Calculated properties

r2SCAN with HSE06 band edges gives Re on Al's site in Al7BN8 (space group Cm) (an ordered alloy, on the 4b site with 4 N neighbours at a mean 1.90 Å) (remark: a charge may not be stable; the carriers may be the host's own) a lowest value of q among the stable charge states of -3 e.